{"compound": "O-precovered Ru(0001) (0.25 ML, hcp sites, 2×2)", "system": "surface Ru atom (bonded to H and 9 Ru, and to C of the adsorbate; 1.2 Å below the adsorbate-free surface's top heavy atom) beside intact adsorbed (benzene)(1,3-cyclohexadiene)ruthenium, at a coverage of 0.99/nm²", "method": "PBEsol ΔSCF on r2SCAN+rVV10 geometries", "remark": "its lab check passed, but had no case like this", "Ru 3d5/2 core-electron binding energy (CEBE) from EF on a scale anchored to one measured line [eV]": 279.64, "EB(Ru 3d5/2) − EB(substrate Ru 3d5/2) [eV]": -0.35}
{"compound": "bare RuAl(110)", "system": "surface Ru atom (bonded to 6 Al and 4 Ru, and to Br of the adsorbate; level with the adsorbate-free surface's top heavy atom; one of 3 alike) beside reacted SiBr4 (split into BrSi (on Ru), 2 × Br (on Al and Ru) and Br (on Ru)), coverage 1.00 per nm²", "method": "r2SCAN ΔSCF on r2SCAN+rVV10 geometries", "remark": "its lab check passed, but had no case like this; its calibration, in a metal, may not carry over; other products may be lower", "Ru 3d5/2 core-electron binding energy (CEBE) from EF on a scale anchored to one measured line [eV]": 278.72}